Calculated properties

Q: What does r²SCAN+D3 give for TaHS2 (P63/mmc)?
A: The magnetization M is 0.00 μB per atom.

Q: What does DFT-PBEsol give for RuRe (Pmma, no. 51)?
A: The electron-phonon-coupling-weighted log-average phonon energy is 20.4 meV, the clean-limit London penetration depth is 34 nm, the intrinsic coherence length ξ<sub>0</sub> is 363 nm, the spread of SC gap Δ(k) over the FS is 62 % and the λ × mean-squared phonon energy is 235 meV².